isolated neutral He–Se atom pair, ΔE = E_pair − ΣE_atom, lowest electronic state identified
functional: scalar-relativistic Hartree-Fock
remark: not checked against measurements
energy relative to the separated atoms at R = 1.3 Å: 4.342 eV
energy relative to the separated atoms at R = 1.4 Å: 3.452 eV
energy relative to the separated atoms at R = 1.5 Å: 2.923 eV
energy relative to the separated atoms at R = 1.6 Å: 2.603 eV
energy relative to the separated atoms at R = 1.8 Å: 1.683 eV
energy relative to the separated atoms at R = 2 Å: 0.919 eV